r²SCAN gives monoclinic RbKSiO3 in #12 a bulk modulus of 40 GPa.